Calculated properties

Br-terminated Ge(100)-(2×1) (one Br per dimer atom), etch step (*Ge)GeBr3 + HCl(g) → *GeH + GeBr3Cl(g) (HCl breaking the last Ge-Ge back bond; once the site has reacted with 2 Br2), 1.28 nm² cell by rev-vdW-DF2//r2SCAN+rVV10 (remark: not checked against measurements; includes the strain of a crowded layer) -> pre-reaction adsorption energy (negative = favorable) -0.18 eV
V_O–2F complex near the a-Al2O3/β-Ga2O3(-201) interface, 0.7 Å into the amorphous Al2O3 from interface 2 by HSE06 (remark: one site in one model; a lower structure may be missing; includes a wider rearrangement of the stack; not checked against measurements) -> passivation reaction energy (negative if exothermic) exchanging atoms with F2 molecules (Fermi level at mid-gap of β-Ga2O3) -6.15 eV, passivation reaction energy (negative if exothermic) from 2 HF, releasing H2 (Fermi level at mid-gap of β-Ga2O3) -0.34 eV
hydroxylated β-Ga2O3(010) (5.8 terminal OH/nm², 5.8 bridging OH/nm²), surface Ga atom (bonded to 4 O, and to O of the adsorbate; 1.9 Å below the adsorbate-free surface's top heavy atom) beside the adsorbed product of the step OH* + MeOH → OMe* + H2O, coverage 0.73 per nm² by r2SCAN ΔSCF on r2SCAN+rVV10 geometries (remark: its lab check passed, but had no case like this; the product may have lower forms) -> gallium 2p3/2 core-electron binding energy shift (ΔCEBE) from the same level in the substrate 0.07 eV, initial-state contribution to the substrate-referenced gallium 2p3/2 binding-energy shift -0.05 eV, Ga 2p3/2 core-level shift from the substrate line (final-state part only) 0.12 eV
Rh(acac)(cod) adsorbed on Rh(111) precovered with 15.9 Zn per nm², 1.57 nm² cell, acac: acetylacetonate, cod: 1,5-cyclooctadiene by r2SCAN+rVV10//rev-vdW-DF2 (remark: the same calculation in rev-vdW-DF2 missed its lab check on clean surfaces; the slab's lower magnetic state isn't used; it binds differently on the clean surface) -> weakening of adsorption relative to the clean surface (positive if weaker) 2.33 eV
amorphous oxide of In and Zn in the atomic ratio 5:1, In atom (neighbours O at 2.09, 2.14, 2.19 and 2.30 Å; H at 1.75 Å; nearest metal Zn at 3.22 Å; 1.75 Å from the defect) at an O vacancy holding two H (charge 0; as two H on metals; the missing O was bonded to 3 In; nearest metals In at 2.0 Å, In at 2.3 Å, In at 2.5 Å, Zn at 2.9 Å and In at 3.4 Å) by LAK on r2SCAN geometries (remark: such values missed their lab check, which had only other elements; a learned potential made the glass) -> indium-115 quadrupolar coupling C_Q -299 MHz, asymmetry ηQ of the quadrupole coupling tensor 0.40
gaseous GaCl2(OPh), name: dichloro(phenoxo)gallium by binary-encounter-Bethe (BEB) theory on G0W0 levels//ωB97X-D3(BJ) (remark: not checked against measurements) -> total electron-impact ionization cross section at 70 eV 24.0 Å², total electron-impact ionization cross section at 100 eV 23.5 Å², total electron-impact ionization cross section at 200 eV 18.9 Å², total electron-impact ionization cross section at 500 eV 11.4 Å², total electron-impact ionization cross section at 1000 eV 7.03 Å²
pristine W(110), one impact of a neutral 50 eV Ar atom, incident at 30° from the normal, on a line that passes 0.55 Å from W at the top and 0.63 Å from W 2.1 Å below the top, slab at 0 K by r2SCAN molecular dynamics (remark: not checked against measurements; one trajectory, not a mean) -> substrate broken-bond count (final state) 0.00
non-crystalline GeSe2, reaction Se-Se + H2S → Se-SH + H-Se of one molecule with one Se-Se bond, at one 2.36 Å bond picked as typical, with the attacked Se bonded to 1 Se and 1 Ge, and the leaving Se to 1 Ge and 1 Se at an angle of 98° to the bond by PBE0-D3(BJ) on r2SCAN+rVV10 geometries (remark: a learned potential made the glass) -> calculated zone-centre energy gap of the cell prior to the molecule's arrival 2.36 eV, calculated Γ-point band gap of the supercell in the pre-reaction complex 2.37 eV, calculated Γ–Γ gap of the periodic cell in the product configuration 2.35 eV
amorphous In-Ga-Zn oxide (In:Ga:Zn = 5:1:6), Zn atom (bonded to 4 O and 1 H; to 5 O without the defect; 1.95 Å from the defect) at an O vacancy with one H 3.3 Å away (charge -1; as H on metal; the missing O was bonded to 2 In and 2 Zn; the metals nearest to the vacant site are In at 1.6 Å, Zn at 1.8 Å, Zn at 2.0 Å, Zn at 2.3 Å and Zn at 3.6 Å) by r2SCAN (remark: such values missed their lab check; a learned potential made the glass; it may ionize in a larger cell; metals trap two of the electrons, and in HSE06 such forms are almost never as stable as charge +1) -> ⁶⁷Zn quadrupolar coupling constant C_Q -20.0 MHz, asymmetry ηQ of the quadrupole coupling tensor 0.68
amorphous WO3, reaction W-O + NH3 → W-NH2 + H-O of one molecule with one W-O bond, at one 1.94 Å bond picked for a low transition state, with the attacked W bonded to 5 O, and the leaving O to 2 W at an angle of 105° to the bond by r2SCAN on r2SCAN+rVV10 geometries (remark: the same calculation in r2SCAN+rVV10 missed its lab check on reaction energies; a learned potential made the glass; other bonds change too; its cells are open ones, with large voids; the search is unsure in glasses with a metal; counted from a lower form of the glass) -> reaction energy relative to the gas-phase molecule and the pristine glass (negative = exothermic) -0.54 eV
amorphous In-Ga-Zn oxide (In:Ga:Zn = 1:1:4), Zn atom (bonded to 4 O at 1.92 to 1.99 Å), defect-free, quenched sample 6 by LAK on r2SCAN geometries (remark: such values missed their lab check; a learned potential made the glass) -> ⁶⁷Zn quadrupolar coupling constant C_Q 14.6 MHz
α-gallium(III) nitride, Mn(Ga)-Li(Ga), charge +1, spin 1/2, about Cs symmetry by PBEsol on HSE06 geometries (remark: the ground state is unsure; may not be the lowest state of this charge; may be spin-contaminated) -> integrated spin density summed over all Ga sites 0.12 electrons, integrated spin density summed over all Li sites -0.01 electrons, integrated spin density summed over all Mn sites 1.74 electrons, integrated spin density summed over all N sites -0.84 electrons
ordered Mg0.25Zn0.75Se [P-43m], Hf(Zn), an ordered alloy by DD-RSH-CAM -> closest hafnium–selenium distance, charge state +2 2.50 Å, Δr(Hf) from the lattice site, q = +2 0.01 Å, closest hafnium–selenium distance, charge state +1 2.58 Å, Δr(Hf) from the lattice site, q = +1 0.01 Å, closest hafnium–selenium distance, charge state 0 2.55 Å, Δr(Hf) from the lattice site, q = 0 0.44 Å
amorphous oxide of Ga and Zn in the atomic ratio 2:1, Ga atom (neighbours O at 1.92, 1.92, 1.94 and 2.04 Å; H at 1.67 Å; nearest metal Ga at 2.72 Å; 1.67 Å from the defect) at an O vacancy holding one H (charge 0; as H on metal; the missing O was bonded to 2 Ga and 2 Zn; nearest metals Ga at 1.8 Å, Ga at 2.0 Å, Zn at 2.1 Å, Zn at 2.7 Å and Zn at 2.8 Å) by LAK on r2SCAN geometries (remark: not checked against measurements; a learned potential made the glass; the isotropic part lacks core polarization; this form is never the stable one in HSE06) -> ⁶⁹Ga Fermi-contact hyperfine constant -112 MHz, gallium-69 principal hyperfine value of least magnitude -92.0 MHz, intermediate-magnitude principal value of the ⁶⁹Ga hyperfine tensor -120 MHz, principal ⁶⁹Ga hyperfine coupling constant of largest magnitude -123 MHz
B at the Cu(111)/TaN(0001) coincidence interface with Ta-terminated WC-type TaN, one solute atom per 0.66 nm², matched at 4:3 surface cells, rotated by 30°, TaN strained by -0.6% and -0.6% by r2SCAN (remark: this method missed its lab check; an idealized interface, with no sites tried inside the TaN; the host has moments that may be an artifact; the conductor would break within itself first) -> Δ(2γ_int) per solute atom in the Rice-Wang model, solute on the TaN fracture surface (negative = embrittling) -0.18 eV, change in work of separation per unit area, solute on the TaN fracture surface -0.04 J/m2
first intermediate of Si-N bond cleavage by H2F3⁻ in the silicon nitride cluster model Si(NH2)(OH)2-N(SiH3)2 in aqueous solution, 3 further explicit waters, etchant at 1 mol/L, associative path; at this point: adduct by ωB97M-V/SMD//B3LYP-D4 -> Wiberg bond order (WBO) of the silicon–nitrogen bond to the leaving group 0.70, net atomic charge of the silicon centre from intrinsic atomic orbitals 1.84 e, net atomic charge of the leaving N from IAO population analysis -1.34 e, Si–F Wiberg index for the newly created bond 0.48
aqueous [Pd(C3H4N2)2(H2O)2]²⁺, square planar, singlet, ligand bound by 2 ring N, protonated at ring N ×2; ligand, in any protonation state: imidazole by B3LYP-D4/C-PCM with 12 explicit outer waters (remark: a structure keeps a stray imaginary mode) -> mean Pd–N_ring bond distance 1.994 Å, average Pd–OH₂ bond length 2.065 Å, no. of H-bonds donated to outer H₂O 6, hydrogen-bond number NHB (donor: outer waters, acceptor: solute) 1
tantalum disilicide [P6222], indium diffusion by exchange with a vacancy, on Si's site, paired with a vacancy of Si by r2SCAN (remark: this method missed its lab check) -> extrinsic diffusion activation energy (fixed vacancy concentration) 0.77 eV
α-Al2O3(0001) with mixed termination after chlorination, 5.1 terminal Cl and 5.1 bridging OH per square nanometre, N atom (in C4H13N2Si; bonded to 2 C and Si) of the adsorbed product of the step O-H* + SiH(NMe2)3 → O-SiH(NMe2)2* + HNMe2, coverage 0.73 per nm² by HSE06 ΔSCF on r2SCAN+rVV10 geometries (remark: its lab check passed, but had no case like this; the product may have lower forms) -> N 1s core ionization energy (relative to the vacuum level of the surface with no adsorbate, calibrated using one experimental peak) 405.39 eV
reaction Ir(CH2CHCHCH2)(Cp)* → Ir(CH2CHCCH2)(Cp)* + H* on Ir(211) precovered with 7.7 CO per nm², 1.82 nm² cell by RPBE//rev-vdW-DF2 (remark: the clean surface was searched harder than the layer; it binds differently on the clean surface) -> coverage-induced shift of the transition-state energy from its clean-surface value, both relative to the gas phase 2.96 eV
OH-terminated amorphous SiO2 (4.1 OH nm⁻²), C atom (in a molecule with no bond to the surface; bonded to N and 3 C) of intact adsorbed tBuNH2, coverage 0.69 per nm² by PBEsol ΔSCF on r2SCAN+rVV10 geometries (remark: not checked against measurements; one small patch, and a learned potential made the glass; the surface is metastable, as it has a lower form; at best metastable, as a reacted form is lower) -> core-level C 1s binding-energy shift (relative to C bonded to N and 3 C in gaseous tBuNH2) -0.09 eV
HfO2 [Pca21], N on O's site next to N on O's site, in its lowest form at each charge by HSE06 (remark: not checked against measurements) -> relaxation volume for q = +3, EF at the VBM 12.1 Å3, relaxation volume in charge state +3 with the Fermi level at the conduction band minimum 16.3 Å3
2H-aluminum nitride, H(i)-Sc(Al), charge 0, spin 1/2, about Cs symmetry, nucleus: Sc with 1 H at 2.03 Å and 4 N at 2.05 to 2.11 Å, part of the defect, 2.03 Å from the atom with the most spin by HSE06 (remark: this charge is never the stable one) -> Voronoi atomic spin population ρ 0.024 electrons, spin-up minus spin-down s occupation in the atom's PAW sphere -0.001 electrons, local p-channel spin population (PAW-sphere projection) 0.009 electrons, atomic d spin population ρd (PAW sphere) 0.027 electrons
Pca2₁ Hf0.75Zr0.25O2 with 6.25% Al on cation sites, compensated by vacancies on 1.56% of O sites, stress-free, one quasi-random Hf23Zr7Al2O63 cell, uniform polarization reversal through the tetragonal structure by r2SCAN (remark: the same calculation in r2SCAN+rVV10 missed its lab check; the tetragonal structure is distorted; real films switch at far lower fields) -> Ec,int from the path's maximum slope, forward direction 10.2 MV/cm, Ec (intrinsic, max. path slope, backward) 7.3 MV/cm
gaseous Si(OMe)3(Me-amd), name: (N,N'-dimethylacetamidinato)trimethoxysilane by ωB97M-V without VV10//ωB97X-D3(BJ) (remark: not checked against measurements) -> rotationally averaged electronic polarisability in the static limit 20.3 Å3
c-silicon, Be(i), charge +1, spin 1/2, about D3d symmetry, nucleus: Si with 1 Be at 2.30 Å and 4 Si at 2.35 to 2.43 Å, 2.3 Å from the atom with the most spin, mean of 6 alike by PBEsol on HSE06 geometries -> Voronoi atomic spin population ρ 0.022 electrons
ZnInGaO4 [R3m], Sb on Zn's site, ordered model, charge +2, 1 unpaired electron by HSE06 (partly with r2SCAN force constants) + T-matrix (remark: not checked against measurements; the defect's scattering is probably a little low; a charged defect's resonance can depend on the cell's size; leaves out scattering by the defect's spin or reorientation; the real, disordered material conducts heat much less well) -> lowest resonance frequency in phonon scattering from the phase shifts, including broad resonances 1.5 THz
amorphous In-Ga-Zn oxide (In:Ga:Zn = 1:3:6), Zn atom (bonded to 4 O; 2.65 Å from the defect) at interstitial H (charge -1; as a hydroxyl; nearest metals Zn at 2.6 Å, Zn at 2.6 Å, Zn at 2.6 Å, Ga at 2.7 Å and Zn at 2.7 Å) by HSE06 on r2SCAN geometries (remark: such values missed their lab check; a learned potential made the glass; metals trap two of the electrons, and in HSE06 such forms are almost never as stable as charge +1; includes a lasting rearrangement of the glass; the sign means little, as η is near 1) -> ⁶⁷Zn quadrupolar coupling constant C_Q 22.3 MHz
a-In–Ga–Zn–O with cation ratio In:Ga:Zn = 4:2:3, O atom (bonded to 3 In and 1 Zn; to 3 In without the defect; 3.03 Å from the defect) at an O vacancy with one H 3.7 Å away (charge -1; as H on metal; the missing O was bonded to 1 In, 1 Ga and 2 Zn; the metals nearest to the vacant site are Zn at 1.6 Å, In at 2.0 Å, In at 2.2 Å, Zn at 2.3 Å and Ga at 3.0 Å) by HSE06 on r2SCAN geometries (remark: such values missed their lab check; a learned potential made the glass; it may ionize in a larger cell; metals trap two of the electrons, and in HSE06 such forms are almost never as stable as charge +1) -> ¹⁷O C_Q 3.87 MHz
sphalerite zinc(II) selenide, Ge(Zn), net spin 0 μB at charge +2 and 1 μB at charge +1 by r2SCAN (remark: this method missed its lab check) -> (2+/+) double donor level above the valence band 0.66 eV, (2+/+) double donor level below the conduction band 1.21 eV
silicon carbide [P63mc], C vacancy at the C-core 90° Shockley partial in the basal plane, 4H polytype, Burgers vector 1/3⟨1-100⟩, line along ⟨11-20⟩, glide plane (0001), core structure: glide set, with the single-period reconstruction, one defect per 12.3 Å of line by HSE06 on r2SCAN geometries (remark: the same calculation in r2SCAN missed its lab check in Si; may include the metastable core's own relaxation) -> Eb to the dislocation (Eb > 0 attractive), EF − E_VBM = 0.51 eV 2.10 eV, Eb to the dislocation (Eb > 0 attractive), EF − E_VBM = 2.61 eV 4.20 eV
otherwise uncovered (10-10) surface of InN, reaction NH3(g) + CH3* → NH2* + CH4(g) (exchange with a surface group; the molecule's H atom bonds to the surface group's C atom, and the rest of the molecule stays on the surface) at a surface In atom, a neighbouring N bears H, 1.61 nm² cell by transition-state theory on rev-vdW-DF2//r2SCAN+rVV10 (remark: not checked against measurements; the barrier may be largely the molecule's release from another site) -> log10(rate/s⁻¹) per free site from the gas at 1 Torr, 400 °C 1.3, log10(rate/s⁻¹) per free site from the gas at 1 Torr, 550 °C 1.4, log10(rate/s⁻¹) per free site from the gas at 1 Torr, 700 °C 1.6, log₁₀ of the first-order rate constant for reaction from the adsorbed state, in s⁻¹, at 400 °C 2.8, log₁₀ of the first-order rate constant for reaction from the adsorbed state, in s⁻¹, at 550 °C 4.6, log₁₀ of the first-order rate constant for reaction from the adsorbed state, in s⁻¹, at 700 °C 5.9